Computed values

Q: What does r2SCAN+rVV10 give for a wurtzite ZnO (0001) slab model (space group P63mc, 6 cation layers, no substrate) (2×2 cell, with 1 × (OH⁻ added on the positive face and H⁺ added on the negative face) per 36 Å² cell) (remark: not checked against measurements; unsure, as the film's gap is nearly or fully closed in r2SCAN+rVV10; rough)?
A: The energy of an S = 1 state with respect to the S = 0 state is 1.8 eV.

Q: What does r2SCAN+rVV10 give for a free-standing 6-cation-layer (01-11) slab of hexagonal P-3m1 La2O3 (indexed on a 3.9 × 3.9 × 6.1 Å cell, 2×1 cell, with 2 × (O added as a peroxide) on each face per 55 Å² cell) (remark: not checked against measurements; rough)?
A: The energy of an S = 1 state with respect to the S = 0 state is 4.4 eV.